amorphous SiO2 with 4.1 OH per nm², tetrakis(dimethylamido)hafnium adsorbed on a full inhibitor layer of dichlorodimethylsilane (bound by SiMe2Cl2 + H* → SiC2H6Cl* + HCl; 2.8 per nm²), 1.45 nm² cell by transition-state theory on HSE06-D3(BJ)//r2SCAN+rVV10 (remark: not checked against measurements; one patch of a glass that a learned potential made; the slab has a lower form; with estimated vibrations) -> log10 of the rate coefficient for molecular desorption in s⁻¹ at 150 °C 11.5, log10 of the rate coefficient for molecular desorption in s⁻¹ at 250 °C 13.0